First-principles data

Q: What does HSE06-D3(BJ) on r2SCAN+rVV10 geometries give for a 5-layer stack of WS2 in AbA BcB CaC AcA CaC stacking (site order: bottom to top, uppercase = anion) (remark: not checked against measurements)?
A: The electrostatic potential step (vacuum above minus below) is -98.5 mV and the out-of-plane 2D polarization (positive upward) is -0.872 pC/m.

Q: What does HSE06-D3(BJ) on r2SCAN+rVV10 geometries give for a bilayer of α-In2Se3 (fourfold side down) in AbBcA AbBcA stacking (site order: bottom to top, uppercase = anion) (remark: not checked against measurements; a layer's own planes slip at some shifts, so it may keep its form only by symmetry)?
A: The electrostatic potential step (vacuum above minus below) is -2785.1 mV.

Q: What does rev-vdW-DF2 give for a bilayer of α-In2Se3-type Ga2S3 (fourfold side down) in AbBcA BaAcB stacking (sites lettered from the bottom, anions in capitals) (remark: not checked against measurements)?
A: The electrostatic potential step (vacuum above minus below) is -2736.6 mV, the interlayer shear mode of rigid layers is 15.9 cm-1 and the interlayer breathing mode of rigid layers is 29.1 cm-1.

Q: What does HSE06-D3(BJ) on r2SCAN+rVV10 geometries give for a 5-layer stack of MoS2 in AbA BcB CbC BcB CbC stacking (site order: bottom to top, uppercase = anion) (remark: not checked against measurements)?
A: The electrostatic potential step (vacuum above minus below) is -51.3 mV and the out-of-plane 2D polarization (positive upward) is -0.454 pC/m.